{"formula": "Ba2Ir2In3", "sg": "C2/m, #12", "xc": "r2SCAN", "wavelength (dip in reflectance) [nm]": 540, "reflectance (dip in reflectance) [%]": 44}
{"formula": "Sc3AuN", "sg": "Pm-3m, #221", "xc": "r2SCAN", "wavelength (dip in reflectance) [nm]": 410, "reflectance (dip in reflectance) [%]": 25}
{"formula": "Yb2ScSbO6", "sg": "P21/c, #14", "xc": "r2SCAN", "wavelength (dip in reflectance) [nm]": 560, "reflectance (dip in reflectance) [%]": 3}
{"formula": "Heusler MgNi2In", "xc": "r2SCAN", "wavelength (dip in reflectance) [nm]": 490, "reflectance (dip in reflectance) [%]": 30}